Simulation summary

Within DFT (r2SCAN), Si: the Si(001) surface with 3 F added, structure ede219 is found to have an energy relative to the starting structure of -2.16 eV.